| Formula | Symmetry | Method | Result |
|---|---|---|---|
| PdSe | P4₂/m | r²SCAN+rVV10 | T_vis (daylight, 10 nm thick film) 26 %; plasmonic quality factor −ε1/ε2 at 633 nm 0.00; reflectance R at λ = 633 nm 49 %; polarization-dependent reflectance difference (633 nm) 0 points |
| HfTi₅C₃ | C2/m | r²SCAN | cell volume per atom 13.7 Å^3/atom |
| Nb₂VC₂ (0001) | R-3m | r²SCAN | specific surface energy 2.43 J/m^2 |
| Mg₃MnSe₄ | P-43m | r²SCAN+rVV10 | D_calc 3.57 g cm⁻³; energy relative to the most stable decomposition products 33 meV per atom; E_coh per atom 3.77 eV/atom |